DFT results

crystal  case  theory  shortest nonbonded distance from C of the adsorbed species to In of the substrate surface [Å]  largest adsorption-induced change in C-H bond length [Å]
CH4 adsorbed on InP(100)-(2×2), ending in P dimers with one H each  coverage 0.72 per nm², intact  r2SCAN+rVV10  3.73  0.004